Simulation summary

According to DFT (r2SCAN), MoAlP (space group P4/nmm) has a mean atomic volume of 14.0 Å³ per atom.
According to DFT (r2SCAN), PdGeSe (space group Pca2_1) has a formation enthalpy of -0.44 eV atom⁻¹.
According to G0W0 from r2SCAN, yttrium tritelluride (space group Cmcm) (start: r²SCAN) has an inelastic lifetime τ of 2 eV electrons in the G0W0 approximation of 17.9 fs, an inelastic mean free path of electrons at 2 eV from one-shot GW of 11.4 nm, an inelastic lifetime τ of 2 eV holes in the G0W0 approximation of 7.8 fs, a G0W0 hole inelastic mean free path at 2 eV of 3.2 nm and an inelastic mean free path of electrons at 5 eV from one-shot GW of 2.0 nm.
At the r2SCAN+rVV10 level, Bi2O4F (space group C2/c) shows a reflectivity difference ΔR between polarisations at λ = 555 nm of 12 points.
At the Boltzmann equation in r2SCAN level, ZnBeTe2 (space group P-4m2) (temperature: 300) shows a Tr(κL)/3 (r2SCAN, T = 300 K) of 20.1 W/mK, a 300 K lattice thermal conductivity (LTC) in the lowest-κ direction from r2SCAN Boltzmann transport calculations of 17.71 W/mK, a ratio of largest to smallest principal lattice thermal conductivity at 300 K from the phonon Boltzmann equation at the r²SCAN level of 1.20, a mean relative phonon linewidth at 300 K (BTE, r2SCAN) of 0.50 % and a ratio of coherence conductivity κc to total lattice thermal conductivity κL at 300 K (BTE with the r2SCAN functional) of 0.00 %.
According to DFT (r2SCAN), ZrTaC2 (space group R-3m) has a net magnetic moment μ of 0.00 Bohr magnetons per atom.
According to DFT (r2SCAN), RbIrTaO6 (space group Imm2) has a mean atomic volume of 15.2 Å³ per atom.
According to r2SCAN+rVV10, PbBi3 (space group R-3m) (non-spin-polarized) has a formation enthalpy of 0.04 eV atom⁻¹.